Calculated properties

At the r²SCAN+rVV10 level, a surface Ru atom (bonded to 9 Ru, and to N and C of the adsorbate; 0.1 Å above the adsorbate-free surface's top heavy atom) beside intact adsorbed imidazole on clean Ru(0001) (coverage 0.99 × 10¹⁴ cm⁻²) shows a minimum bond distance r_min(Ru–Ru) of 2.64 Å, a longest Ru–Ru bond length of 2.76 Å, a distance from surface Ru to the bonded N atom of the adsorbate of 2.14 Å and a distance from surface Ru to the bonded C atom of the adsorbate of 2.25 Å.